Calculations on BaAgO2 (Cmmm) with HSEsol yield a near-Fermi-level density of states (DOS, window half-width ≈ 0.4 eV) of 0.127 states/eV per atom.
With r2SCAN, we obtain for a germanium-for-aluminum substitution (site 2 of 3) in Al6Fe (Cmcm) (on 1 of 24 sublattice sites) a near-Fermi-level density of states (DOS, window half-width ≈ 0.4 eV) of 0.319 states/eV per atom.
Calculations on a neutral La vacancy (site 1 of 2) in La2ScZrAs4 (P2/m) (32-atom cell) with r2SCAN yield a near-Fermi-level density of states (DOS, window half-width ≈ 0.4 eV) of 0.166 states/eV per atom.
Calculations on neutral silver on the strontium site (next to 3 Ag) in Ag2Pd2Sr7 (Imm2) (33-atom supercell) with r2SCAN+D3(BJ)-ATM yield a near-Fermi-level density of states (DOS, window half-width ≈ 0.4 eV) of 0.549 states/eV per atom.
Calculations on a lithium-for-titanium substitution in C54 titanium disilicide (doped with 25% lithium) with HSE06 yield a near-Fermi-level density of states (DOS, window half-width ≈ 0.4 eV) of 0.281 states/eV per atom.
Calculations on Mg4ScSe5 (I4/mmm) with r2SCAN yield a near-Fermi-level density of states (DOS, window half-width ≈ 0.4 eV) of 0.229 states/eV per atom.
Calculations on W4VSi3 (I4/mcm) with PBEsol yield a near-Fermi-level density of states (DOS, window half-width ≈ 0.4 eV) of 0.537 states/eV per atom.
Calculations on Co substituting for Ru in YRuGa5 (P4/mmm) (1 in 4) with HSEsol yield a near-Fermi-level density of states (DOS, window half-width ≈ 0.4 eV) of 0.249 states/eV per atom.
Calculations on Ru2MnSc3 (P4/mmm) with vdW-DF2 yield a near-Fermi-level density of states (DOS, window half-width ≈ 0.4 eV) of 0.813 states/eV per atom, a near-E_F spin polarization of -37.16 % and a largest local magnetic moment (spin contribution) of 2.667 μ_B.
With BEEF-vdW, we obtain for Au8Ni4Ca (C2/m) a near-Fermi-level density of states (DOS, window half-width ≈ 0.4 eV) of 0.744 states/eV per atom.
With HSE06, we obtain for Sc2Ru3Ni (R-3m) a near-Fermi-level density of states (DOS, window half-width ≈ 0.4 eV) of 0.462 states/eV per atom.
With HISS, we obtain for a neutral Cu vacancy (site 3 of 3) in Ca2Cu4GaSi3 (P-4m2) (30-atom cell) a near-Fermi-level density of states (DOS, window half-width ≈ 0.4 eV) of 0.312 states/eV per atom.
With HSE06, we obtain for Ru3CuAg4Co4 (Cm) a near-Fermi-level density of states (DOS, window half-width ≈ 0.4 eV) of 0.384 states/eV per atom, a near-E_F spin polarization of -28.34 % and a largest local magnetic moment (spin contribution) of 2.403 μ_B.
With LDA, we obtain for a neutral missing magnesium atom (14-fold site) in Pd4ZrMg3 (P4/mmm) (32-atom supercell) a near-Fermi-level density of states (DOS, window half-width ≈ 0.4 eV) of 0.509 states/eV per atom.
Calculations on an arsenic-for-platinum substitution in L10 PtNi (P4/mmm) (on 1 of 16 sublattice sites) with r2SCAN yield a near-Fermi-level density of states (DOS, window half-width ≈ 0.4 eV) of 0.927 states/eV per atom, a near-E_F spin polarization of -58.28 %, a M_tot per cell of 19.52 μ_B and a largest local magnetic moment (spin contribution) of 0.987 μ_B.
Calculations on a neutral oxygen interstitial defect in Zn6Pt5 (Immm) (33-atom supercell) with GAM yield a near-Fermi-level density of states (DOS, window half-width ≈ 0.4 eV) of 0.257 states/eV per atom.
With r2SCAN, we obtain for PdPt3Ca2Si4 (C222) a near-Fermi-level density of states (DOS, window half-width ≈ 0.4 eV) of 0.393 states/eV per atom.
Calculations on a neutral missing palladium atom in Pd2TiSc (P4/mmm) (32-atom supercell) with HSE06 yield a near-Fermi-level density of states (DOS, window half-width ≈ 0.4 eV) of 0.692 states/eV per atom.
Calculations on MoZr2Hf2C5 (R3m) with r2SCAN yield a near-Fermi-level density of states (DOS, window half-width ≈ 0.4 eV) of 0.214 states/eV per atom.
Calculations on an oxygen-for-carbon substitution in AlTaZrC (P6_3mc) (doped with 25% oxygen) with revTPSS yield a near-Fermi-level density of states (DOS, window half-width ≈ 0.4 eV) of 0.322 states/eV per atom.
With rVV10, we obtain for a neutral Pt vacancy in VPtS4 (C2/m) (36-atom cell) a near-Fermi-level density of states (DOS, window half-width ≈ 0.4 eV) of 0.347 states/eV per atom, a near-E_F spin polarization of 31.62 %, a M_tot per cell of 5.837 μ_B and a largest local magnetic moment (spin contribution) of 1.340 μ_B.
With vdW-DF-cx, we obtain for HgNaCsF6 (P312) a near-Fermi-level density of states (DOS, window half-width ≈ 0.4 eV) of 0.620 states/eV per atom.
Calculations on a silver-for-molybdenum substitution in Mo2NbTi (P4/mmm) (on 1 of 16 sublattice sites) with r2SCAN-L yield a near-Fermi-level density of states (DOS, window half-width ≈ 0.4 eV) of 1.099 states/eV per atom.
Calculations on an antimony-for-phosphorus substitution (3-fold site) in In3B2P2As3 (Cm) (on 1 of 6 sublattice sites) with r2SCAN+SOC yield a near-Fermi-level density of states (DOS, window half-width ≈ 0.4 eV) of 0.029 states/eV per atom.
Calculations on a tin-for-aluminum substitution in AlNi5 (P-62m) (on 1 of 6 sublattice sites) with r2SCAN yield a near-Fermi-level density of states (DOS, window half-width ≈ 0.4 eV) of 1.060 states/eV per atom, a near-E_F spin polarization of -55.94 %, a M_tot per cell of 13.17 μ_B and a largest local magnetic moment (spin contribution) of 0.584 μ_B.
With r2SCAN, we obtain for a neutral missing iodine atom (site 2 of 3) in CuI3 (P-1) (32-atom supercell) a near-Fermi-level density of states (DOS, window half-width ≈ 0.4 eV) of 0.571 states/eV per atom.
Calculations on a neutral In vacancy (4-fold site) in Sr3In7Ga4 (P-1) (28-atom cell) with r2SCAN yield a near-Fermi-level density of states (DOS, window half-width ≈ 0.4 eV) of 0.353 states/eV per atom.
With r2SCAN+rVV10, we obtain for the neutral germanium self-interstitial in Ru2SrGeP (I4mm) (25-atom supercell) a near-Fermi-level density of states (DOS, window half-width ≈ 0.4 eV) of 0.329 states/eV per atom.
Calculations on a neutral missing iron atom (4-fold site) in Fe6SiGe2 (P31m) (27-atom supercell) with r2SCAN+rVV10 yield a near-Fermi-level density of states (DOS, window half-width ≈ 0.4 eV) of 0.512 states/eV per atom, a near-E_F spin polarization of -55.56 %, a M_tot per cell of 37.77 μ_B and a largest local magnetic moment (spin contribution) of 2.681 μ_B.
Calculations on a nickel-for-platinum substitution in PtScRa2O6 (Fm-3m) (on 1 of 4 sublattice sites) with r2SCAN (remark: doubtful: the cells may be in different spin or electronic states, so their differences needn't come from the stated change) yield a near-Fermi-level density of states (DOS, window half-width ≈ 0.4 eV) of 0.457 states/eV per atom.
Calculations on a magnesium-for-calcium substitution in Cu3CaS3 (R-3) (on 1 of 4 sublattice sites) with r2SCAN yield a near-Fermi-level density of states (DOS, window half-width ≈ 0.4 eV) of 0.640 states/eV per atom.
With v2-sregTM, we obtain for a niobium-for-aluminum substitution in copper aluminate (Fd-3m) (on 1 of 8 sublattice sites) a near-Fermi-level density of states (DOS, window half-width ≈ 0.4 eV) of 0.339 states/eV per atom, a near-E_F spin polarization of -78.88 %, a M_tot per cell of 2.009 μ_B and a largest local magnetic moment (spin contribution) of 0.451 μ_B.